Computed values

1. Zr(C2H4)I3* → ZrI3* + C2H4* on D0₂₃ ZrAl3(110) (Al-terminated): harmonic transition-state theory on r²SCAN+rVV10//rev-vdW-DF2 (remark: the same calculation in rev-vdW-DF2 missed its lab check on barriers; no saddle was found on the path) log10 of the rate constant of the forward reaction in s⁻¹ at 200 °C 5.8, log10 of the rate constant of the forward reaction in s⁻¹ at 300 °C 7.3, log10 of the rate constant of the forward reaction in s⁻¹ at 400 °C 8.3, lg(k_rev/s⁻¹) at 300 °C, site-normalised, unit coverages 10.6
2. bare Co(0001), surface Co atom (bonded to 9 Co, and to Cl of the adsorbate; 0.1 Å above the adsorbate-free surface's top heavy atom; one of 6 alike) beside reacted AlMeCl2 (split into CH3Al (on Co) and 2 × Cl (on Co)), coverage 1.19 per nm²: r²SCAN on r²SCAN+rVV10 geometries (remark: other products may be lower) initial-state Bader charge of Co (no core hole) 0.13 e, final-state Bader charge of Co, including the core-hole charge 0.01 e, ground-state spin moment on the cobalt atom 1.86 μB, m_spin at the Co site (core hole present) 0.52 μB
3. HfZrO4 (HZO) in Pc, No. 7, V_Hf, N↑ − N↓ equivalent to 1 μB at q = -3 and 0 μB at q = -4: hybrid DFT (HSE06) (remark: one charge is never the lowest (negative U)) ΔQ (-3/-4) 3.45 amu^½ Å, maximum ionic displacement between the -3 and -4 charge states 0.30 Å
4. hafnium-doped cubic SrTiO3 (space group Pm-3m), 6.25% Ti-site substitution, 1.0×10²¹ cm⁻³, periodic dopants in charge state q = 0, undoped lattice parameters from r2SCAN, w/o SOC: LAK on r²SCAN geometries (remark: not checked against measurements; forms that distort the whole host were lower) doped-to-undoped conduction band velocity ratio at the filling level for one electron per dopant, corrected for supercell band folding 1, conduction-band spectral weight after unfolding, at the energy one electron per impurity atom would reach 79 %, Hf-projected weight of the conduction band at the E_F expected for one electron per dopant 1.1 %, fraction of the conduction band on the replaced host atom prior to doping, at the filling level for one electron per dopant 6.1 %
5. amorphous indium gallium zinc oxide with an atomic ratio of In:Ga:Zn = 5:1:6, O atom (neighbours Zn at 1.88 Å (which has 3 O), In at 2.06 Å (4 O), In at 2.12 Å (5 O); 2.43 Å from the defect) at an O vacancy (charge +2; the missing O was bonded to 3 In and 1 Ga; nearest metals In at 2.4 Å, In at 2.5 Å, Ga at 2.6 Å, In at 2.8 Å and Zn at 3.4 Å), broadened by 1 eV, energy scale aligned to the experimental peak of ZnO: r²SCAN with a full core hole (remark: such values missed their lab check; a learned potential made the glass) rising-edge energy at 0.25 Mb in the O K-edge absorption spectrum 531.37 eV, E_centroid (O K-edge XAS, 528–548 eV) 538.44 eV, energy of the 1st of 4 peaks in the oxygen K-edge X-ray absorption spectrum 533.4 eV, absorption peak position E_peak at the O K edge (peak 2 of 4) 538.5 eV, E_peak (O K-edge absorption, peak 3 of 4) 544.0 eV, energy position of peak 4 of 4 in the O K-edge X-ray absorption near-edge structure 546.8 eV
6. Si-site vacancy close to the SiO2/Si0.25Ge0.75(001) interface with relaxed Si0.25Ge0.75, a-SiO2 side, 0.2 Å from interface 1, local coordination 2 O + 2 Si: hybrid DFT (HSE06) (remark: one site in one model; a metastable level; the defect moves or rebonds away from this site; includes a wider rearrangement of the stack; not converged with the cell's size; this method missed its lab check) defect transition level (-1/-2) above E_V of Si0.25Ge0.75 0.56 eV, E_CBM(Si0.25Ge0.75) − ε(-1/-2) 0.27 eV, E(-1/-2) − E_V, with E_V of amorphous SiO2 4.91 eV, E_C − E_t (-1/-2, a-SiO2) 2.56 eV
7. the gas-phase ligand exchange MoOCl4 + GeH4 → MoH(O)Cl3 + GeH3Cl: ωB97X-D3(BJ) ΔS‡(298 K, 1 bar) relative to separated reactants on the singlet surface -139.6 J/(mol K), zero-point energy correction to the activation enthalpy from separated reactants (singlet pathway) 6.2 kJ/mol
8. H in an interstitial site at the Ti(0001)/tetragonal MoSi2(110) coincidence interface, A = 0.71 nm² per solute, coincidence lattice of 4:9 surface meshes, azimuthal rotation 0.1°, Ti strained by 2.8% and 2.5%: RPBE (remark: the same calculation in r2SCAN missed its lab check; an idealized interface, with no sites tried inside the Ti; the conductor would break within itself first) ΔW_sep per solute atom (Rice-Wang), solute on the MoSi2 fracture surface, negative for embrittlement 0.38 eV
9. amorphous Al2O3 with 7.2 OH groups/nm², Zr atom (bonded to 4 N, and to O of the surface) of intact adsorbed Zr(NEtMe)4, adsorbed at an areal density of 0.45/nm²: r²SCAN+rVV10 (remark: one small patch, and a learned potential made the glass; the surface is metastable, as it has a lower form; at best metastable, as a reacted form is lower; a bond of the surface opens) shortest Zr–N bond length 2.04 Å, largest bonded Zr–N distance 2.34 Å, d(Zr–O_surf) 2.57 Å, Δz above the uppermost heavy atom of the adsorbate-free surface 1.3 Å
10. Si(110) surface with all other sites capped by H, those unreacted Ge-H bonds that were held in place (1 per cell) around the step SiH3* → SiH* + H2(g) (at two bonded surface atoms (Ge-SiH3 and Ge-H)), in-plane cell area of 1.3 nm²: finite-field PBEsol (remark: not checked against measurements; the product may have lower forms; each bond is taken as a local mode) total IR absorption intensity of these bonds' stretches in the step's product state (E-field along the surface normal) 11 km/mol
11. atomic H adsorbed on Ir(111) precovered with 1.9 hfac per nm², 1.61 nm² cell, hfac: hexafluoroacetylacetonate: rev-vdW-DF2 (remark: this method missed its lab check on clean surfaces; the clean surface's cell may differ in width) change in E_ads with respect to the pristine surface (positive = less strongly bound) 0.04 eV
12. breaking of the silicon-silicon bond in Si(OH)3-SiH(SiH3)2 (a molecular model of silicon) by HF under aqueous conditions, associative pathway, 3 additional explicit waters, etchant concentration 1 mol/L: ωB97M-V/SMD//B3LYP-D4 (remark: this method missed its lab check) electronic energy change from the isolated reactants to the product complex -157.4 kJ/mol